{"compound": "AgSc3O", "space_group": "I4/mcm, #140", "method": "r2SCAN meta-GGA", "heat of formation [eV atom⁻¹]": -1.48}
{"compound": "InHg2AgS4", "space_group": "Cm, #8", "method": "r2SCAN meta-GGA", "heat of formation [eV atom⁻¹]": -0.37}
{"compound": "Cs4P2Se9", "space_group": "C2/c", "method": "r2SCAN meta-GGA", "heat of formation [eV atom⁻¹]": -0.84}
{"compound": "V2Au2O7", "space_group": "C2/c, #15", "method": "r²SCAN+U", "heat of formation [eV atom⁻¹]": -1.43}
{"compound": "SnSr4N4", "space_group": "P-1, #2", "method": "r²SCAN+rVV10", "heat of formation [eV atom⁻¹]": -0.76}
{"compound": "Mo2YLiO8", "space_group": "P-1, #2", "method": "HSE06 hybrid DFT", "heat of formation [eV atom⁻¹]": -2.43}
{"compound": "Al2CuAgS4", "space_group": "I-4, #82", "method": "r2SCAN meta-GGA", "heat of formation [eV atom⁻¹]": -0.93}
{"compound": "BiAgBaSe3", "space_group": "P21/m, #11", "method": "HSE06 hybrid DFT", "heat of formation [eV atom⁻¹]": -0.99}
{"compound": "Na2O", "space_group": "Fm-3m, #225", "method": "r²SCAN0", "heat of formation [eV atom⁻¹]": -1.33, "expt.": "formation enthalpy -414.22 kJ/mol (298.15 K)"}
{"compound": "beta-TaON", "space_group": "P21/c", "method": "HSE06+D3", "heat of formation [eV atom⁻¹]": -2.06}
{"compound": "Ti3GeO8", "space_group": "P2/m, #10", "method": "PBE0", "heat of formation [eV atom⁻¹]": -2.82}
{"compound": "ReBa2O5", "space_group": "Pnma, #62", "method": "r2SCAN meta-GGA", "heat of formation [eV atom⁻¹]": -2.58}
{"compound": "Ho3SiS2", "space_group": "Immm, #71", "method": "r2SCAN meta-GGA", "heat of formation [eV atom⁻¹]": -1.88}
{"compound": "PdSrTeO6", "space_group": "P-31c, #163", "method": "r²SCAN+rVV10", "heat of formation [eV atom⁻¹]": -1.57}
{"compound": "CdAg2GeTe4", "space_group": "I-4, #82", "method": "HSEsol", "heat of formation [eV atom⁻¹]": -0.23}
{"compound": "CdC2O4", "space_group": "P21/c, #14", "method": "r2SCAN meta-GGA", "heat of formation [eV atom⁻¹]": -1.28}